Computed values

| formula | space group | system | theory | volume [A^3/atom] |
|---|---|---|---|---|
| HfVMo2N4 | P3m1, trigonal | +0.5% biaxial strain in the (0001) plane | SevenNet-0 (machine-learned potential) | 10.4 |
| PtCu5Al4 | P3m1, trigonal | - | PBEsol | 13.5 |
| CdZn6Te7 | R3m | - | r2SCAN | 29.5 |
| NbFeIrNi | Pmmm, orthorhombic | -3% biaxial strain in the (001) plane | PBEsol | 12.6 |
| MgCuMo2O8 | P2, monoclinic | - | PET-OMat-S (machine-learned potential) | 11.2 |
| YScTi2V2Ir4 | C222 | -1.5% biaxial strain in the (001) plane | PBEsol | 17.6 |
| Co3RuNi4Si4 | P-1 | +1% biaxial strain in the (100) plane | PBEsol | 10.9 |
| Ti3Ni2Al | P4/mmm, tetragonal | - | PET-OMat-S (machine-learned potential) | 14.5 |